First-principles data

Q: What does PET-OMat-S+D3(BJ) (machine-learned potential) give for K2Na3Ag3Se4 [#8] ((001)-plane biaxial strain: +1%)?
A: The volume per atom is 26.9 Å³/atom.

Q: What does GGA-PBEsol give for LaTi2SbO6 [#8] (P = 16 GPa)?
A: The computed band gap is 0.00 eV.

Q: What does PET-OMAD-S (machine-learned potential) give for Sc2YN3 [C2/m]?
A: The lowest q = 0 optical phonon frequency ν_opt (minus sign if imaginary) is 145.0 cm⁻¹.

Task: estimate the MACE-MPA-0 (machine-learned potential) result for Pd4PbSi [#59].
Answer: volume per atom 16.8 Å³/atom